Task: estimate the r2SCAN+rVV10 result for the reaction Si-CH3 + H2S → Si-SH + CH4 of one molecule with one Si-CH3 bond in OSG network (SiCOH) of composition Si₂₂C₂₂O₃₃H₆₆ with as many CH3 groups as silicon atoms (at one 1.85 Å bond picked for a low product, with the attacked Si bonded to 2 O and 2 C, and the leaving C to 3 H and 1 Si at angles of 111°, 111° and 112° to the bond, in the product) (remark: the glass is a bond-switching model).
Answer: distance from the attacked Si to the molecule's S 2.15 Å